{"compound": "Rb₇NbBi₂Sb₂", "space_group": "P2₁", "method": "r2SCAN+rVV10", "formation energy per atom [eV atom⁻¹]": -0.5}
{"compound": "SnBiSbTe", "space_group": "R3m", "method": "r2SCAN+rVV10", "formation energy per atom [eV atom⁻¹]": -0.2}